Computed values

Task: estimate the rev-vdW-DF2 result for the surface reaction N2H4(ads) → 2 NH2(ads) on Mo(321) with 2.4 preadsorbed Cp ligands per nm² (surface cell area 1.67 nm²) (remark: this method missed its lab check on clean surfaces' barriers; the layer has a lower arrangement that the search missed; the clean surface's cell may differ in width).
Answer: ΔEa,app (covered − clean), with gas-phase reference states 0.60 eV

Task: estimate the r²SCAN+rVV10//rev-vdW-DF2 result for the reaction Ru(Me-amd)2(CO)2* → Ru(Me-amd)(CO)2* + Me-amd* on Ru(10-15) precovered with 23.6 B per nm² (1.69 nm² cell, Me-amd: N,N'-dimethylacetamidinate) (remark: the same calculation in rev-vdW-DF2 missed its lab check on clean surfaces' barriers; the search may have missed a lower arrangement of the layer; the barrier may be too low, as DFT didn't follow the whole path; it binds differently on the clean surface; the clean surface's cell may differ in width).
Answer: ΔEa,app (covered − clean), with gas-phase reference states 4.08 eV